First-principles data

When Al2HfMoO8 [Cm] is calculated with SCAN (remark: doubtful), the hole mass (harmonic mean over directions) is 8.449 m_e.
We ran DFT-LDA on a sheet of Sb2Se3 [Pnma] (4 layers) and found that its hole mass (harmonic mean over directions) is 0.368 m_e.